LaTiPt2Ge2 in P-3m1, on the lattice of LaScPt2Ge2
functional: PBEsol
calculated E_gap: 0.00 eV

K2Na2SSe in P4mm
functional: AM05
calculated E_gap: 2.22 eV

NbO in Pm-3m
functional: AM05
calculated E_gap: 0.00 eV
lab value: band gap 0 eV (NaCl type, a metal, no gap)

SrPdTe in I4_1md
functional: N12
remark: doubtful: the gap is so narrow that the bands may be crossed or inverted
calculated E_gap: 0.04 eV

K4BeP2 in R-3m
functional: DD-RSH-CAM
calculated E_gap: 2.55 eV

Pb2ZnO2I2 in C2/m, with the lattice vectors of Pb2CdO2I2
functional: B3LYP
calculated E_gap: 3.56 eV

CsKNaH2F in I4mm
functional: r2SCAN
calculated E_gap: 2.49 eV

LuAu4 in I4/mmm
functional: PBEsol
calculated E_gap: 0.00 eV

LiSr2CuBi2 in P-6m2
functional: LDA
calculated E_gap: 0.00 eV

SiGeS4 in I4_1/a
functional: RS-DDH
calculated E_gap: 2.62 eV

Mg3HfTi2Ir3Al3 in Imm2
functional: PBEsol+DMFT
calculated E_gap: 0.95 eV

GaAlN2 in R-3m, +2.25% [0001] uniaxial strain, lateral dimensions fixed
functional: SCAN+rVV10
calculated E_gap: 2.30 eV